antiferrodistortive SrTiO₃, Tc atom occupying a Ti lattice site, charge -1, spin 1, about C2h symmetry, nucleus: O with 1 Ti at 1.86 Å, 1 Tc at 2.02 Å and 4 Sr at 2.75 to 2.80 Å, 2.02 Å from the atom with the most spin, mean of 2 alike; DFT-HSE06 (remark: some of the distortion may be the host's own); ¹⁷O principal hyperfine coupling constant (smallest in magnitude) -1.13 MHz; ¹⁷O HFC principal value A_ii (second largest in magnitude) -1.77 MHz; principal component of A(¹⁷O) with the largest absolute value 4.71 MHz; core-polarization contribution to the ¹⁷O isotropic hyperfine coupling constant 2.47 MHz
α-Al2O3 (R-3c), Hf on Al's site next to Hf on Al's site, charge -2, atom: Hf with 6 O at 2.02 to 2.29 Å, part of the defect; PBEsol ΔSCF on r²SCAN geometries (remark: such values missed their lab check, which had only other elements; the frozen core may make Hf's shifts 10 to 20% too large; less sure, as charge may have moved towards the hole); ΔE_B(Hf 4f) relative to Hf_Al (q = +1) -4.54 eV
the aqueous oxidation of the Si-H bond of SiH(GeH3)2-H (a cluster model of SiGe) by H2O2 with F⁻, 3 further explicit waters, etchant at 1 mol/L, its parts already together, multistep oxidation; ωB97M-V/C-PCM//B3LYP-D4 (remark: this method missed its lab check); Gibbs free energy of activation ΔG‡ at 25 °C for the greatest climb from the reactants or any previously reached minimum 124.7 kJ/mol; log10 k (Eyring, per bond, k in s⁻¹, 25 °C, 1 M preassociated etchant) -9.1
a-Ga-Zn-O (Ga:Zn = 1:2) containing an O_i defect, site hosting a peroxide anion at net defect charge 0, cation–O distances 1.89 Å (Ga) and 1.98 Å (Zn) for one atom, 1.96 and 1.98 Å (both Zn) for the other, electron chemical potential at the CBM, ½O₂ reference state; HSE06 (relaxed in HSE06) (remark: a learned potential made the glass; not checked against measurements, and a related check on crystals missed; one site in one model; includes a lasting rearrangement of the glass); formation energy at charge -2 -2.30 eV
a-InGaO (In:Ga = 1:2), O atom (bonded to 3 Ga; 2.47 Å from the defect) at interstitial H (charge +1; as a hydroxyl; nearest metals Ga at 2.4 Å, In at 2.6 Å, Ga at 3.1 Å, Ga at 3.2 Å and In at 3.2 Å); LAK on r²SCAN geometries (remark: such values missed their lab check; a learned potential made the glass; includes a lasting rearrangement of the glass); C_Q(¹⁷O) 4.58 MHz
model 3 of the SiO₂/Si(001) interface, Si dangling bond (backed by three Si, a centre of the Pb family) with added S near the interface, distance from interface 1 into the Si: 0.9 Å; DFT-HSE06 (remark: one site in one model; a lower structure may be missing; the passivant also bonds to other atoms; its rebonding leaves an atom further out short of a bond; this method missed its lab check); (+1/0) charge transition level above the Si VBM 0.25 eV
3C-SiC (F4̄3m, No. 216), complex of an Al atom occupying a Si lattice site and a B atom occupying a C lattice site, 3C polytype, charge -1, spin 1/2, about C3v symmetry, nucleus: Al with 3 C at 1.96 Å and 1 B at 2.13 Å, part of the defect, 2.13 Å from the atom with the most spin; DD-PBE0 on HSE06 geometries (remark: the isotropic part lacks core polarization); isotropic ²⁷Al HFCC 70.0 MHz; b(²⁷Al) = (A_∥ − A_iso)/2 28.2 MHz
a-InZnO (In:Zn = 1:3), O atom (bonded to 2 In and 2 Zn; 3.84 Å from the defect) at interstitial H (charge -1; as a hydroxyl; nearest metals Zn at 2.2 Å, Zn at 2.4 Å, Zn at 2.5 Å, Zn at 2.5 Å and Zn at 2.6 Å); DFT-r2SCAN (remark: such values missed their lab check; a learned potential made the glass; it may ionize in a larger cell; metals trap two of the electrons, and in HSE06 such forms are almost never as stable as charge +1); C_Q(¹⁷O) -1.85 MHz; electric-field-gradient (EFG) asymmetry η 0.72
regular Si-Si bond with added H and OH near the interface of Si4O5N2 on Si(001), distance from interface 1 into the Si: 1.0 Å; DFT-HSE06 (remark: one site in one model; shallow levels aren't counted; a lower structure may be missing); Fermi-level-independent charge state within the band gap of Si 0.00 e
substitutional In at the Mo site 1.2 Å below the Si-terminated (101̄1) surface of hexagonal MoSi₂, In displaced from the lattice site after relaxation; RPBE on rescaled rev-vdW-DF2 geometries (remark: the same calculation in rev-vdW-DF2 missed its lab check on pure metals); E_subst for In replacing Mo, with μ(In) = E(InH₃, gas) − (3/2)E(H₂, gas) and μ(Mo) = E(solid Mo) per atom -0.21 eV; impurity segregation energy, E(this site) − E(same site type 4.6 Å deep) -3.17 eV
m-ZrO₂, complex of an O interstitial and an O interstitial, charge +1, at a 3-fold site of O, C1 symmetry, local vibrational mode: the highest of 2, mainly a stretch of O-O; DFT-r2SCAN; fractional contribution to the kinetic energy of the mode from one oxygen atom located 1.39 Å from the defect oxygen 0.51; share of the mode's kinetic energy on the defect's O with the shorter distance to its nearest O 0.42; fractional contribution to the kinetic energy of the mode from one oxygen atom located 1.47 Å from the defect oxygen 0.03; squared mass-weighted eigenvector weight on the defect's O having the longer O-O nearest-neighbor distance 0.03
a-InGaO (In:Ga = 1:5), Ga atom (neighbours O at 1.78, 1.91 and 1.92 Å; H at 1.59 Å; nearest metal Ga at 2.97 Å; 1.59 Å from the defect) at an O vacancy holding one H (charge +1; as H on metal; the missing O was bonded to 4 Ga; nearest metals Ga at 1.9 Å, Ga at 2.2 Å, Ga at 2.3 Å, Ga at 2.5 Å and Ga at 3.3 Å); DFT-r2SCAN (remark: not checked against measurements; a learned potential made the glass; without the cell's charged background, about 0.2 eV higher per unit of positive charge; with the core hole its sign may differ); initial-state ΔBE(Ga 1s) vs. the Ga mean in the defect-free film 0.08 eV; change in the atom's initial-state Ga 1s binding energy on introducing the defect -0.11 eV
low quartz (SiO₂), complex of a P atom occupying a Si lattice site and H at an interstitial site, total magnetic moment 1 μB for q = -1 and 0 μB for q = -2, metastable configuration at q = -2; HISS (remark: one charge is never the lowest (negative U); a lower electronic state was found; the pair isn't bound at some charges; such values missed their lab check); vertical defect-to-conduction-band transition energy, initial charge -2 3.37 eV; vertical emission energy for radiative hole capture at charge state -2 5.60 eV
OH-terminated amorphous HfO₂ (6.7 OH nm⁻²), C atom (bonded to 3 H and C; one of 3 alike) of intact adsorbed tBuNH2, θ = 0.84 nm⁻²; HSE06 ΔSCF on r²SCAN+rVV10 geometries (remark: not checked against measurements; one small patch, and a learned potential made the glass); core-level C 1s binding-energy shift (relative to C bonded to 3 H and C in gaseous tBuNH2) -0.80 eV
clean (100) face of germanium with p(2×2)-ordered buckled dimers, band of the symmetric N-C stretch of CH3 bonded to N (the lower in wavenumber of 2 such; one mode per cell) at the reacting site after the step Hf(NMe2)4 → Hf(NMe2)3* + NMe2*, slab model with a cell area of 1.3 nm²; rev-vdW-DF2 (remark: not checked against measurements; the product may have lower forms); out-of-plane IR intensity per cell 1.6 km/mol
Ga3-coordinated Se that takes the place of an N dangling-bond atom near the interface of Al₂SiO₅ deposited on GaN(0001), interface 2 (Al₂SiO₅ on N-polar GaN(0001̄)), 1.2 Å into the GaN; TASK (remark: one site in one model; a metastable level in HSE06; includes a wider rearrangement of the stack; the carrier is trapped on other atoms nearby; the same calculation in HSE06 missed its lab check); +1/0 trap level above the GaN valence band edge 0.22 eV
bare Cu2O(111), surface Cu atom (bonded to H and 2 O; 0.6 Å below the adsorbate-free surface's top heavy atom) beside reacted SiH4 (split into SiH3 (on Cu and O) and H (on Cu)), coverage 0.81 per nm²; r²SCAN ΔSCF on r²SCAN+rVV10 geometries (remark: its lab check passed, but had no case like this; another termination may be more stable; the surface is metastable, as it has a lower form; includes a rearrangement of the slab; other products may be lower; less sure for a transition metal in a compound); ΔBE(Cu 2p3/2) vs. the substrate peak 0.14 eV; ΔBE_initial(Cu 2p3/2) vs. substrate peak -0.14 eV; final-state contribution to the Cu 2p3/2 core-level shift relative to the substrate peak 0.28 eV
COOH(ads) on CO-precovered Ir(211) with a CO areal density of 9.1 × 10^14 cm⁻², periodic surface cell of 1.09 square nanometres; rev-vdW-DF2 (remark: this method missed its lab check on clean surfaces); formation energy (gas-phase references: H₂O, CH₄, H₂) 1.41 eV; change in adsorption energy relative to the clean surface (positive = weaker binding) 0.80 eV
titanium silicide TiSi₂ (Cmcm, No. 63), complex of H at an interstitial site and a vacant Ti site; r²SCAN + defect scattering theory (remark: not checked against measurements; another form may be the real one); direction-averaged residual resistivity per atomic percent in the dilute limit 76.2 μΩ cm per at.%; dilute-limit defect resistivity per at.% for current along a 60.6 μΩ cm per at.%; specific residual resistivity along the b axis (dilute limit) 130 μΩ cm per at.%; c-axis residual resistivity per atomic percent in the dilute limit 38.5 μΩ cm per at.%
clean Ag(111) slab, etch step CHF3(g) → CHF2 (on 1 Ag) + F (on 3 Ag) (CHF3 breaking its C-F bond), in-plane supercell area: 1.15 nm2; transition-state theory on rev-vdW-DF2//r²SCAN+rVV10 (remark: not checked against measurements); log10 of the reaction rate per free site (s⁻¹) from the gas at 1 Torr and 25 °C -26.2; log10 of the reaction rate per free site (s⁻¹) from the gas at 1 Torr and 250 °C -13.2; log10 of the reaction rate per free site (s⁻¹) from the gas at 1 Torr and 600 °C -6.1; log10 of the rate coefficient in s⁻¹ for crossing the activation barrier from the adsorbed state, 25 °C -17.8
AlN(101̄0) (clean surface), surface Al atom (bonded to H and 3 N; 0.1 Å above the adsorbate-free surface's top heavy atom) beside reacted SiH3(NMe2) (split into C2H8NSi (on Al and N) and H (on Al)), θ = 1.08 nm⁻²; HSE06 ΔSCF on r²SCAN+rVV10 geometries (remark: its lab check passed, but had no case like this; its calibration, in a metal, may not carry over; other products may be lower); Al 2p3/2 binding energy (referenced to the vacuum level of the adsorbate-free surface, calibrated to one measured line) 77.93 eV
atomic H adsorbed on Ru(0001) precovered with 1.3 cod per nm², 1.59 nm² cell, cod: 1,5-cyclooctadiene; rev-vdW-DF2 (remark: this method missed its lab check on clean surfaces; the clean surface's cell may differ in width); change in adsorption energy relative to the clean surface (positive = weaker binding) 0.00 eV
the gas-phase dissociation MnCp(CO)2(PH3) → Mn(CO)2(PH3) + Cp; ωB97M-V//ωB97X-D3(BJ) (remark: not checked against measurements; the double hybrid and the other functionals disagree); bond dissociation energy D_0 4.44 eV
amorphous InGaZnO₄ generated with a cooling rate of 270 K/ps, In atom (neighbours O at 2.04, 2.07, 2.10, 2.19 and 2.45 Å; nearest metal Zn at 2.87 Å; 6.17 Å from the defect) at an O vacancy holding one H (charge 0; as H on metal; the missing O was bonded to 2 In and 1 Zn; nearest metals In at 2.0 Å, Zn at 2.1 Å, In at 2.6 Å, Ga at 3.2 Å and Ga at 3.3 Å); LAK on r²SCAN geometries (remark: a learned potential made the glass; it may ionize in a larger cell; this form is never the stable one in HSE06); s-channel spin population in the atom's projector augmented-wave sphere 0.006 electrons; atomic p spin population (PAW sphere) 0.002 electrons; d-orbital spin population in the atom's PAW sphere 0.000 electrons
aqueous-phase rupture of the Si–O linkage by H2O in gallium silicate modeled as the cluster SiF₃-OGa(OH)₂(H₂O), associative reaction in pure water with 3 more waters included explicitly; ωB97M-V/SMD//B3LYP-D4 (remark: this method missed its lab check; the metal has fewer neighbors than in many solids, so may react far more easily than its film; the metal may hold too few waters; forms with a further bridge, which can be much lower, were left out); gas-phase electronic term ΔE‡_gas of the Gibbs energy of activation at 25 °C 52.5 kJ/mol; continuum solvation term of the activation Gibbs energy ΔG‡ at 25 °C -14.5 kJ/mol; ΔZPE‡ at 25 °C -2.9 kJ/mol; thermal enthalpy contribution to ΔG‡ at 25 °C -2.2 kJ/mol; entropy term (-TΔS) of the free energy barrier at 25 °C 5.2 kJ/mol
amorphous In-Ga-Zn oxide (In:Ga:Zn = 10:1:1), O atom (bonded to 3 In; 2.57 Å from the defect) at an O vacancy holding two H (charge 0; as two H on metals; the missing O was bonded to 3 In and 1 Ga; nearest metals Ga at 1.8 Å, In at 2.3 Å, In at 2.4 Å, In at 2.5 Å and In at 3.6 Å); LAK on r²SCAN geometries (remark: such values missed their lab check; a learned potential made the glass; includes a lasting rearrangement of the glass); C_Q(¹⁷O) 4.25 MHz
gas-phase proton-transfer reaction Ga(C₂H₅)₂(CH₃O) + CH₃OH → Ga(C₂H₅)(CH₃O)₂ + C₂H₆; PW6B95-D3(BJ)//ωB97X-D3(BJ) (remark: the same calculation in ωB97M-V missed its lab check on activation energies); enthalpy of the singlet transition state relative to the separated reactants at 298 K 47.9 kJ/mol
cubic Y2O3 (Ia-3), Si on Y's site next to Zr on Y's site, charge -2, C1 symmetry, local vibrational mode: the only one found about its light atoms, mainly a stretch of O-Si; DFT-r2SCAN (remark: its lab check passed, but had no case like this); harm. freq. 673 1/cm; harmonic wavenumber for ²⁸Si → ³⁰Si isotopic substitution at the Si atom of the defect 669 1/cm; harmonic vibrational frequency with ¹⁸O substituted for ¹⁶O at an O site 1.77 Å from the defect Si atom 653 1/cm
bare Ta(110) slab, C atom (in C2H6Ga; bonded to 3 H and Ga, and to Ta of the surface) of the adsorbed product of the step GaMe3 → GaMe2* + Me*, θ = 0.81 nm⁻²; PBEsol ΔSCF on r²SCAN+rVV10 geometries (remark: not checked against measurements; the product may have lower forms); ΔBE(C 1s) vs. C bonded to 3 H and Ga in GaMe3(g) (adsorbate-free surface work function added) -1.06 eV
the gas-phase protolysis SiCl(CH3)(OCH3)2 + CH3OH → SiCl(OCH3)3 + CH4; ωB97X-D3(BJ); Si–C bond distance (reacting bond, first reactant) 1.84 angstrom; Mayer bond order in reactant 1 of the Si–C bond involved in the reaction 1.18; Hirshfeld charge of Si in the first reactant 0.47 e; separation between the H and O atoms of the second reactant's reacting bond 0.96 angstrom; H–O Mayer bond order in the second reactant (reacting bond) 0.98
hexagonal La₂O₃, complex of a N atom occupying an O lattice site and a Si atom occupying a La lattice site, charge +1, spin 1/2, on the O site with 6 La at a mean 2.73 Å, about Cs symmetry, nucleus: La with 6 O at 2.39 to 2.73 Å and 1 N at 2.41 Å, 2.41 Å from the atom with the most spin; DFT-HSE06 (remark: this charge is never the stable one; the isotropic part lacks core polarization); isotropic part of the ¹³⁹La hyperfine tensor 282 MHz; ¹³⁹La dipolar hyperfine term A_dip (A∥ = A_iso + 2A_dip) 63.6 MHz
a regular N atom near the interface of nitrided SiO2 on the polar faces of 4H-SiC, 1.2 Å into the amorphous SiO2 from interface 1, the Si face, (0001), of 4H-SiC against nitrided SiO2, total charge +1, reaction: H in a bond of the channel → H on the interface's N; HISS (remark: one path at one site in one model; not checked against measurements); forward barrier height 0.53 eV; backward barrier 2.41 eV; energy of reaction (final minus initial state) -1.88 eV